First-principles data

When the reaction Ru(dmbd)(CO)3 → RuC9H10O3(NH2)* (in which the surface's Si-N bond parts, with what it took from the surface in brackets; Ru(dmbd)(CO)3 = tricarbonyl(2,3-dimethylbutadiene)ruthenium) at a full inhibitor layer of acetic acid (bound by AcOH + NH2* → C2H3O2* + NH3; 4.3 per nm²), less one molecule per cell, on amorphous Si3N4 film surface with NH2 and NH site densities of 4.3 and 4.3 nm⁻², respectively (lateral cell area: 1.16 nm²) is calculated with optB88-vdW//r2SCAN+rVV10 (remark: not checked against measurements; an unconfirmed saddle; its edge-sharing tetrahedra may be unusually reactive; one patch of a glass that a learned potential made; the slab has a lower form), the apparent activation energy relative to the separated reactants is 0.79 eV, the reaction barrier from the adsorbed state is 1.75 eV and the ETS(inhibited) − ETS(uninhibited), each at its best site is -0.06 eV. We ran r2SCAN+rVV10 on the reaction Si-CH3 + HBr → Si-Br + CH4 of one molecule with one Si-CH3 bond in organosilicate glass (SiCOH) with CH3/Si = 2/3 (Si27C18O45H54 model) (one bond chosen as representative, 1.83 Å long, coordination 3 O + 1 C at the attacked Si and 3 H + 1 Si at the leaving C, angles to the bond at that C 109°, 110°, 113°) (remark: barely checked against measurements; the glass is a bond-switching model; other bonds change too; probably about 0.2 eV too low, to judge by coupled cluster on molecules) and found that its relative TS energy ΔETS (w.r.t. the gas-phase reactant and guest-free glass) is 1.55 eV and its Ea (from the molecule's lowest state next to the bond) is 1.99 eV. We ran r2SCAN+rVV10 on the reaction Hf(NEtMe)4 → C12H31HfN4* + H* (by C-H scission; Hf(NEtMe)4 = tetrakis(ethylmethylamido)hafnium) at a full inhibitor layer of butylphosphonic acid (bound by BuPO3H2 → PC4H10O3* + ½ H2; 5.7 per nm²) on bare ruthenium(0001) (lateral cell area: 1.57 nm²) (remark: not checked against measurements; a structure isn't fully relaxed; a surface atom is drawn up, over an unknown barrier; from a constrained structure, not a true saddle; its electronic state is in doubt; the inhibitors move aside, over an unknown barrier; the reference layer relaxed to a lower form) and found that its apparent activation energy relative to the separated reactants is 8.22 eV, its reaction barrier from the adsorbed state is 8.89 eV and its ETS(inhibited) − ETS(uninhibited), each at its best site is 11.67 eV. When the reaction Ru(tmm)(CO)3 → Ru(tmm)(CO)2* + CO (Ru(tmm)(CO)3 = tricarbonyl(trimethylenemethane)ruthenium) at a full inhibitor layer of butylphosphonic acid (bound by BuPO3H2 + OH* → PC4H10O3* + H2O; 1.4 per nm²), less one molecule per cell, on OH-terminated a-WO3 (4.1 OH/nm²) as a model for tungsten native oxide (lateral cell area: 1.46 nm²) is calculated with r2SCAN+rVV10 (remark: not checked against measurements; an unconfirmed saddle; one patch of a glass that a learned potential made), the apparent activation energy relative to the separated reactants is 0.87 eV, the reaction barrier from the adsorbed state is 1.62 eV and the ETS(inhibited) − ETS(uninhibited), each at its best site is -0.06 eV. We ran HSE06-D3(BJ)//r2SCAN+rVV10 on the reaction PH3(g) → PH2* + H* (dissociative adsorption) at neighbouring atoms of two dimers in one row (bare Ge and bare Ge) on clean Si(001) 2×1 (2.36 nm² slab cell) (remark: r2SCAN+rVV10 missed its lab check on barriers; a higher saddle may lie on the way; the path was followed in a higher electronic state) and found that its TS energy vs. separated reactants is -0.22 eV and its activation energy of the reverse reaction is 1.29 eV. We ran r2SCAN+rVV10 on the reaction [C5H9N2]* + RuO4 → [C5H9N2]O2RuO2* at a full inhibitor layer of 1,3-dimethylimidazol-2-ylidene (bound by IMe + H* → C5H9N2*; 0.7 per nm²) on methylated amorphous SiO2 with 2.8 × 10¹⁴ Si-CH3/cm² and 1.4 × 10¹⁴ OH/cm² (SiOCH model) (lateral cell area: 1.45 nm²) (remark: not checked against measurements; an unconfirmed saddle; one patch of a glass that a learned potential made; the slab may have a lower form) and found that its apparent activation energy relative to the separated reactants is 0.22 eV and its reaction barrier from the adsorbed state is 0.71 eV. We ran optB88-vdW//r2SCAN+rVV10 on the reaction O-[C4H12NSi]* + Ru(EtCp)2 → O-Ru(EtCp)* + [C4H12NSi]EtCp (Ru(EtCp)2 = bis(ethylcyclopentadienyl)ruthenium) at a full inhibitor layer of bis(dimethylamino)dimethylsilane (bound by SiMe2(NMe2)2 + H* → SiC4H12N* + C2H7N; 1.7 per nm²) on amorphous HfO2 with 6.7 OH per nm² (1.19 nm² cell) (remark: not checked against measurements; from a constrained structure, not a true saddle; one patch of a glass that a learned potential made) and found that its apparent activation energy relative to the separated reactants is 4.14 eV and its reaction barrier from the adsorbed state is 5.15 eV. When the reaction Si-CH3 + H2 → Si-H + CH4 of one molecule with one Si-CH3 bond in organosilicate glass (SiCOH) with one methyl group to each Si (modelled as Si22C22O33H66) (at one 1.85 Å bond picked for a low product, with the attacked Si bonded to 3 O and 1 C, and the leaving C to 3 H and 1 Si at angles of 110°, 110° and 113° to the bond) is calculated with r2SCAN on r2SCAN+rVV10 geometries (remark: barely checked against measurements; the glass is a bond-switching model; other bonds change too; probably about 0.2 eV too low, to judge by coupled cluster on molecules), the relative TS energy ΔETS (w.r.t. the gas-phase reactant and guest-free glass) is 3.16 eV and the Ea (from the molecule's lowest state next to the bond) is 3.04 eV. We ran optB88-vdW//r2SCAN+rVV10 on the reaction O-H* + HfCl4 → O-HfCl3* + HCl at a full inhibitor layer of aniline (bound by aniline + OH* → C6H6N* + H2O; 4.3 per nm²) on amorphous InGaZnO4 film surface with an areal OH density of 6.9/nm² (lateral cell area: 1.16 nm²) (remark: not checked against measurements; from a constrained structure, not a true saddle; one patch of a glass that a learned potential made; the slab has a lower form; the top may be a constrained point on the way into the layer) and found that its apparent activation energy relative to the separated reactants is 0.87 eV, its reaction barrier from the adsorbed state is 1.54 eV and its ETS(inhibited) − ETS(uninhibited), each at its best site is 2.53 eV. We ran optB88-vdW//r2SCAN+rVV10 on the reaction [C8H17S]* + HfCl4 → Cl* + [C8H17S]HfCl3 at a full inhibitor layer of 1-octanethiol (bound by OctSH → C8H17S* + ½ H2; 6.1 per nm²), less one molecule per cell, on bare copper(111) (lateral cell area: 1.48 nm²) (remark: not checked against measurements; from a constrained structure, not a true saddle; the products lie above the transition state; the top may be a constrained point on the way into the layer) and found that its apparent activation energy relative to the separated reactants is 0.73 eV. We ran rev-vdW-DF2//r2SCAN+rVV10 on the reaction [C5H4N]* + Ru(EtCp)2 → EtCp* + [C5H4N]Ru(EtCp)* (Ru(EtCp)2 = bis(ethylcyclopentadienyl)ruthenium) at a full inhibitor layer of pyridine (bound by pyridine → C5H4N* + ½ H2; 4.6 per nm²) on bare Mo(110) (1.54 nm² cell) (remark: not checked against measurements; from a constrained structure, not a true saddle) and found that its apparent activation energy relative to the separated reactants is 5.52 eV and its reaction barrier from the adsorbed state is 6.18 eV. We ran optB88-vdW//r2SCAN+rVV10 on the reaction O-H* + Ru(tmm)(CO)3 → O-Ru(CO)3(tmm·H)* (Ru(tmm)(CO)3 = tricarbonyl(trimethylenemethane)ruthenium) at a full inhibitor layer of acetylacetone (enol) (bound by Hacac + OH* → C5H7O2* + H2O; 3.0 per nm²) on hydroxylated monoclinic ZrO2(-111) with 4.5 bridging OH nm⁻² (lateral cell area: 1.33 nm²) (remark: not checked against measurements; from a constrained structure, not a true saddle) and found that its apparent activation energy relative to the separated reactants is 2.84 eV, its reaction barrier from the adsorbed state is 3.47 eV and its ETS(inhibited) − ETS(uninhibited), each at its best site is 2.72 eV. We ran r2SCAN on r2SCAN+rVV10 geometries on the reaction Si-OH + H2O → Si-OH + H2O of one molecule with one Si-OH bond in amorphous Si36O75H6 cell representing SiO2 with one OH per six silicon atoms (3-bond average, typical sites) (remark: barely checked against measurements; the glass is a bond-switching model; probably about 0.2 eV too low, to judge by coupled cluster on molecules) and found that its relative TS energy ΔETS (w.r.t. the gas-phase reactant and guest-free glass) is 1.08 eV. We ran r2SCAN+rVV10 on the reaction Ru(tmm)(CO)3 → C7H5O3Ru* + H* (by C-H scission; Ru(tmm)(CO)3 = tricarbonyl(trimethylenemethane)ruthenium) at a full inhibitor layer of acetylacetone (enol) (bound by Hacac → C5H7O2* + ½ H2; 2.7 per nm²) on bare tungsten(110) (lateral cell area: 1.48 nm²) (remark: not checked against measurements; the top may be a constrained point on the way into the layer) and found that its apparent activation energy relative to the separated reactants is 2.21 eV and its ETS(inhibited) − ETS(uninhibited), each at its best site is 7.99 eV. When the reaction O-H* + MoCl5 → O-MoCl4* + HCl at a full inhibitor layer of CF3COOH (bound by CF3COOH + OH* → C2O2F3* + H2O; 3.6 per nm²) on amorphous Al2O3 film surface with an areal OH density of 7.2/nm² (lateral cell area: 1.11 nm²) is calculated with rev-vdW-DF2//r2SCAN+rVV10 (remark: not checked against measurements; one patch of a glass that a learned potential made; the slab has a lower form), the apparent activation energy relative to the separated reactants is 1.52 eV, the reaction barrier from the adsorbed state is 2.09 eV, the ETS(inhibited) − ETS(uninhibited), each at its best site is 2.54 eV, the reaction energy from the separated reactants to the adsorbed products is 0.63 eV and the ΔE, separated reactants → separated products is 0.68 eV. When the reaction Si-N + H2O → Si-OH + H-N of one molecule with one Si-N bond in non-crystalline Si2N2O (single representative site, d(Si–N) = 1.75 Å, attacked Si coordination: 1 O + 3 N, leaving N coordination: 3 Si, ∠Si–N–Si = 87° and 134° to the breaking bond) is calculated with r2SCAN+rVV10 (remark: barely checked against measurements; a learned potential made the glass; probably about 0.2 eV too low, to judge by coupled cluster on molecules; the attacked bond doesn't fully break), the relative TS energy ΔETS (w.r.t. the gas-phase reactant and guest-free glass) is 2.46 eV.